Calculated properties

According to DFT-PBEsol, Ag1 S2 Y1 [P3m1] (remark: without LO-TO splitting) has a top zone-centre optical mode of 321 1/cm.
According to vdW-DF3-opt2, MgLa3O [Pm-3m] has a modulus of rigidity (Hill average) of 33.64 GPa, a Hill Young's modulus E$_{H}$ of 84.97 GPa, a c$_{11}$ of 106.5 GPa, a c$_{12}$ of 36.34 GPa, a c$_{44}$ of 32.71 GPa and a Poisson's ratio from the Hill-averaged bulk and shear moduli of 0.263.
At the r2SCAN+SOC level, Ti2Li [I4/mmm] shows an average DOS within approximately ±0.2 eV of the Fermi level of 0.671 states/eV per atom and a mean magnitude of the group velocity on the Fermi surface of 3.234 10⁵ m/s.
According to HISS, Ti3Co2Ir3 [P-62m] has an average DOS within approximately ±0.2 eV of the Fermi level of 0.574 states/eV per atom.